Simulation summary

Task: estimate the SevenNet-0 (machine-learned potential) result for the (110) surface of PdTl2F6 (Fm-3m) (12.1 Å film).
Answer: surface energy σ 0.12 J/m2

Q: What does PBEsol give for β-tridymite silicon(IV) oxide (P6₃/mmc, no. 194)?
A: The effective mass of electrons is 0.59 m0.
In experiments on SiO2 (amorphous), the electron mass is 0.5 m_e (film, tunnelling effective mass, thermally grown thin oxide, Fowler-Nordheim tunnelling).

Task: estimate the EAM (force field) result for tetragonal MoCo₃Ni₄(1 0 0) surface (I4/mmm, no. 139) (8.7 Å film).
Answer: surface energy σ 1.94 J/m2

Q: What does PBEsol give for monoclinic Tb₂Fe₂CSi₂(0 1 0) surface (C2/m, no. 12) (3.9 Å film)?
A: The surface energy σ is 2.33 J/m2.

Task: estimate the vdW-DF-cx result for a germanium dopant on a bismuth site in tetragonal Cs₂Sr₂AsBi (P4mm, no. 99) (1 in 4).
Answer: total spin moment per cell 1 Bohr magnetons and largest single-site spin moment (m_max) 0.515 Bohr magnetons

Task: estimate the TM result for a platinum dopant on a gold site (next to 11 Au and 1 Ti) in tetragonal TiAu₈ (I4/mmm, no. 139) (1 in 24).
Answer: N(E) within ~0.4 eV of E_F 0.678 states/eV per atom

Q: What does HSEsol give for a neutral barium monovacancy in hexagonal BaIr (P6₃/mmc, no. 194) (32-atom cell) (remark: doubtful)?
A: The N(E) within ~0.4 eV of E_F is 0.480 states/eV per atom.

Q: What does MGGAC give for Y substituting for Ba (18-fold site) in Ba3Ir4Ge16 (Fmmm) (1 in 6)?
A: The N(E) within ~0.4 eV of E_F is 0.407 states/eV per atom.

Q: What does MACE-MPA-0 (machine-learned potential) give for Hf3UN4 (Pm-3m)?
A: The average volume per atom is 12.4 A^3/atom.

Task: estimate the EAM (force field) result for the (100) surface of CoPd2 (C2/m) (9.7 Å film).
Answer: surface energy σ 1.90 J/m2

Task: estimate the PBEsol result for orthorhombic La₂Cu₂O₅ (Pbam, no. 55).
Answer: E_form -2.20 eV atom⁻¹

Task: estimate the HSE06 result for the (110) surface of Zr2ZnIn (Pmmm) (5.0 Å film).
Answer: N(E) within ~0.2 eV of E_F 0.753 states/eV per atom

Task: estimate the PBEsol result for the (100) surface of Mn3Al2B2 (Cmmm) (4.3 Å film).
Answer: nearest-neighbor distance averaged over all atoms 2.124 Å, vertical distance between the film's topmost and bottommost nuclei 3.277 Å and minimum interatomic distance 1.754 Å

Task: estimate the r²SCAN result for monoclinic Cs₂Fe₂I₅Br (Cm, no. 8).
Answer: directionally averaged hole effective mass (harmonic mean) 1.824 m0, Hill-averaged shear modulus G_H 4.13 GPa, polycrystalline Young's modulus (Hill) 10.69 GPa, frequency of the highest optical mode at Γ in the computed cell 274.4 cm^-1, largest single-site spin moment (m_max) 3.494 Bohr magnetons and ν_VRH 0.293

Q: What does HSE06 give for a bismuth dopant on a zirconium site in rhombohedral Al₄Zr₂C₅ (R3̄m, no. 166) (1 in 6) (remark: doubtful: it includes the strain energy of another functional's geometry)?
A: The substitution energy is 7.56 eV.

Q: What does PBEsol give for a neutral cobalt monovacancy (site 1 of 4) in trigonal Ta₂NbMoCo₈ (P3m1, no. 156) (36-atom cell)?
A: The mean outward displacement of first-shell atoms from the defect site is -0.101 Å and the largest atomic shift in the host crystal is 0.147 Å.

Task: estimate the DD-RSH-CAM result for gamma-Ba₄Ta₂O₉ (P6₃/m, no. 176).
Answer: theoretical largest gap near E_F 6.936 eV and theoretical energy gap between occupied and unoccupied states 6.936 eV

Q: What does SevenNet-l3i5+D3(BJ) (machine-learned potential) give for hexagonal titanium orthosilicate (TiSiO₄) (P6₃mc, no. 186)?
A: The average volume per atom is 20.8 A^3/atom.

Task: estimate the HSE06 result for a neutral Cu vacancy (site 1 of 2) in Cu6InGa (P-6m2) (24-atom cell, from the pure elements) (remark: doubtful: it includes the strain energy of another functional's geometry).
Answer: energy of formation 0.71 eV

Q: What does SCAN give for a tellurium dopant on a bromine site (next to 2 Be) in orthorhombic CsBeBr₃ (Cmc2₁, no. 36) (1 in 18)?
A: The total spin moment per cell is 1 Bohr magnetons and the largest single-site spin moment (m_max) is 0.446 Bohr magnetons.

Task: estimate the PET-OMAD-S (machine-learned potential) result for rhombohedral CdZn₄S₂Te₃(112̄0) surface (R3m, no. 160) (8.3 Å film).
Answer: surface energy σ 0.28 J/m2

Q: What does PBEsol give for MgZn2-type KAg₂?
A: The E_form is 0.05 eV atom⁻¹.

Q: What does optB88-vdW give for a hafnium dopant on a zirconium site in rhombohedral Y₃Zr₃TaN₈ (R3̄m, no. 166) (1 in 12)?
A: The N(E) within ~0.4 eV of E_F is 0.180 states/eV per atom.

Q: What does PBEsol give for hexagonal Y₂Co₁₂P₇ (P6̄, no. 174)?
A: The N(E) within ~0.4 eV of E_F is 0.701 states/eV per atom, the spin polarization near E_F is -7.55 % and the largest single-site spin moment (m_max) is 0.703 Bohr magnetons.